We ran PET-OMat-S (machine-learned potential) on NaFeH<sub>3</sub> (sodium iron hydride) in #194 and found that its shear modulus (Hill average) is 16.80 GPa, its Young's modulus (Hill average) is 43.15 GPa, its elastic constant C11 is 46.22 GPa, its elastic constant C12 is 17.91 GPa, its elastic constant C13 is -2.13 GPa and its elastic constant C33 is 230.1 GPa.

When H substituting for O in anatase TiO2 in I41/amd (1 in 20) is calculated with HSE06, the computed widest gap near the Fermi level is 3.561 eV and the computed gap between filled and empty levels is 0.000 eV. As measured, undoped TiO2 (anatase, I41/amd) has a band gap of 3.2 eV (bulk value).

When SnPb<sub>4</sub>GeBr<sub>12</sub> in #12 is calculated with r²SCAN0+SOC (remark: doubtful: it includes the strain energy of another functional's geometry), the energy of mixing from Pb2SnBr6 and Pb2GeBr6 in the R-3m structure is -0.851 meV/atom.

We ran PBEsol on Sn<sub>P</sub> in BaSiP<sub>2</sub>O<sub>8</sub> in #12 (1 in 8) (remark: doubtful: the cell isn't fully relaxed) and found that its substitution energy is 6.98 eV.

When Sb<sub>Zn</sub> (next to 4 S) in Zn<sub>3</sub>S<sub>2</sub>Se in #157 (16.7% Sb) is calculated with HSE06 (remark: doubtful: the cells may differ in a second way, such as a distortion that only some of them made, so their differences needn't come from the stated change), the computed widest gap near the Fermi level is 1.201 eV.

We ran MS0 on a slab model of the (0001) surface of TaAlSi (tantalum aluminum silicide) (about 11 Å thick, with Ga for the outermost Al) (remark: doubtful: the average over energy may be far from the value at the Fermi level itself, and can even change the other way) and found that its density of states within about 0.2 eV of the Fermi level is 0.468 states/eV per atom.

When Bi substituting for Se (next to 4 Zn) in HgZn5Se2Te4 in P3 (16.7% Bi) is calculated with r²SCAN, the lattice constant a is 7.410 Å, the lattice constant c is 7.073 Å, the mean distance from the doped site to its 4 nearest neighbours is 2.647 Å and the change in volume per atom is 1.538 %.

We ran PET-MAD-S 1.6 (machine-learned potential) on Sr<sub>Cs</sub> in PdCs<sub>2</sub>I<sub>2</sub>Cl<sub>4</sub> in #139 (1 in 8) and found that its substitution energy is -2.13 eV.

When the (101) surface of Ca5Zn4Ga in P4/mmm (10.6 Å film) is calculated with HSE06, the density of states within about 0.2 eV of the Fermi level is 0.410 states/eV per atom.

We ran PBEsol on ordered Ta<sub>0.5</sub>Nb<sub>0.5</sub>Ru<sub>3</sub> in #139 (remark: doubtful: it relaxed to a cell whose proportions differ from the given one's by over 8%) and found that its density of states within about 0.4 eV of the Fermi level is 1.108 states/eV per atom.

We ran PBEsol on the (010) face of CuNi<sub>3</sub>Sn<sub>2</sub>Sb (copper nickel tin antimonide) in #8 (8.0 Å film) and found that its density of states within about 0.2 eV of the Fermi level is 0.669 states/eV per atom.

We ran optB88-vdW on Hf<sub>W</sub> in WO<sub>3</sub> (tungsten oxide) in #60 (1 in 8) (remark: doubtful: the moment doesn't fit the electron count, so bands are partly filled on this k-mesh) and found that its net spin moment of the cell is 1.331 μB and its largest spin moment on one atom is 0.090 μB.